We ran HSE on Al2Si2O9H4 [No. 9] and found that its computed minimum vertical gap between the valence and conduction bands is 7.23 eV. We ran r2SCAN+rVV10 on Au10Se15S7O21 [No. 1] (spin-restricted) and found that its computed minimum vertical gap between the valence and conduction bands is 0.81 eV. We ran r²SCAN on Zr2GeO6 [No. 13] and found that its computed minimum vertical gap between the valence and conduction bands is 4.44 eV. We ran r2SCANh on Mn4Mg5Li17N16 [No. 1] and found that its computed minimum vertical gap between the valence and conduction bands is 0.97 eV, its D_calc is 2.69 g/cm³ and its energy above the convex hull of competing phases is 51 meV per atom. When CdHgSe2 [No. 122] is calculated with HSE06+D3, the computed minimum vertical gap between the valence and conduction bands is 0.72 eV, the computed Eg (with SOC) is 0.59 eV, the D_calc is 7.00 g/cm³ and the energy above the convex hull of competing phases is 4 meV per atom. We ran HSE on Ba2TiGe2O8 [P4bm] and found that its computed minimum vertical gap between the valence and conduction bands is 5.64 eV. We ran r2SCAN+rVV10 on Ta3AlN6 [No. 206] and found that its computed minimum vertical gap between the valence and conduction bands is 0.56 eV. We ran HSE on CuLiO2 [No. 227] and found that its computed minimum vertical gap between the valence and conduction bands is 2.51 eV, its D_calc is 5.02 g/cm³ and its energy above the convex hull of competing phases is 57 meV per atom. When SrSb2B2O7 [No. 155] is calculated with HSE, the computed minimum vertical gap between the valence and conduction bands is 4.10 eV. We ran HSE06+D3 on Rh(CO2)(CO3) [P3] and found that its computed minimum vertical gap between the valence and conduction bands is 2.50 eV and its D_calc is 3.20 g/cm³. When AuGeP [No. 9] is calculated with HSE, the computed minimum vertical gap between the valence and conduction bands is 0.99 eV. We ran HSE on LiNbO3-type NiPbO3 and found that its computed minimum vertical gap between the valence and conduction bands is 1.34 eV, its D_calc is 8.89 g/cm³ and its energy above the convex hull of competing phases is -4 meV per atom. When V3Ta2Al5O14N2 [No. 1] is calculated with HSE, the computed minimum vertical gap between the valence and conduction bands is 2.65 eV, the D_calc is 5.95 g/cm³ and the energy above the convex hull of competing phases is 114 meV per atom. We ran r2SCAN+rVV10 on Hf2PNS [No. 166] and found that its computed minimum vertical gap between the valence and conduction bands is 1.29 eV. We ran HSE on BeP2N4 [Fd-3m] and found that its computed minimum vertical gap between the valence and conduction bands is 5.31 eV, its D_calc is 4.04 g/cm³ and its energy above the convex hull of competing phases is 228 meV per atom. We ran HSE on CuCaO2 [No. 65] and found that its computed minimum vertical gap between the valence and conduction bands is 3.38 eV, its D_calc is 4.76 g/cm³ and its energy above the convex hull of competing phases is 56 meV per atom.